bare Pt(111), one impact of a neutral 14.3 eV Xe atom, incident at 45° from the normal, on a line that passes 1.59 Å from Pt at the top and 1.69 Å from Pt at the top, slab at 0 K, at the moment of the greatest force on the projectile by r²SCAN+rVV10 on r²SCAN geometries (remark: not checked against measurements; one trajectory, not a mean) → potential energy with respect to the substrate at rest and the projectile at infinite separation 4.16 eV